DFT results

| compound | space group | functional | electron effective mass m* [m₀] |
|---|---|---|---|
| tetragonal Zn2Ge3Sn3O8 | P4mm | rev-vdW-DF2 | 0.68 |